First-principles data

HSE gives Ge3Ir2Te3 (space group R-3, no. 148) a calculated direct band gap of 1.25 eV.
r2SCAN+rVV10 with the gap of HSE06, with independent particles gives Sn2ZnMgAs4 (space group I-4, no. 82) an extinction coefficient k of the film at 365 nm of 1.31 and a thin-film refractive index (n) at λ = 365 nm of 3.41.
r²SCAN gives GaYBa2Te5 (space group Cmc21, no. 36) a net spin moment of 0.00 μB/atom.
r²SCAN predicts that AlCr4Se8 (space group F-43m) has a largest atomic magnetic moment of 2.85 Bohr magnetons, a μ0M of 0.45 T, an absolute spin polarisation at the Fermi level of 100 % and an E(lowest non-FM order) − E(FM) of 15 meV per magnetic atom.
HSE06, intrinsic part, bands filled at 300 K predicts that SbTeS (space group C2/m) has a HSE06 SHC of -2 ħ/e S/cm and a HSE06 intrinsic SHC for a spin current polarized along its flow direction of 4 ħ/e S/cm.
r2SCAN with the coupling to phonons gives NbGaSi (space group Cmcm) a γ (r2SCAN, with SOC correction if any) of 1.81 mJ/(mol K²).
r2SCAN, from the optical spectrum predicts that Zr23S32 (space group P1, no. 1) has a plasma frequency ωp of the free electrons of 2.03 eV.
r²SCAN predicts that Y2CaO4 (space group Fd-3m, no. 227) has a calculated direct band gap of 4.91 eV.
r²SCAN gives the (01-13) face of Ga3AgScTb (space group P3m1, no. 156) a γ_surf of 1.30 J/m².
DD-r2SCANH with spin-orbit coupling predicts that zinc-blende copper(I) bromide has a calculated bandgap energy of 2.65 eV. Experimentally, it has a band gap of 2.94 eV (cubic, 293 K).
strained cells' stresses (r2SCAN) gives ZnAg2GeTe4 (space group I-4, no. 82) a P-wave modulus (AMSET input) of 68 GPa.
strained cells' stresses (r2SCAN) gives calcium metavanadate (space group Pbcn, no. 60) a P-wave modulus (AMSET input) of 182 GPa.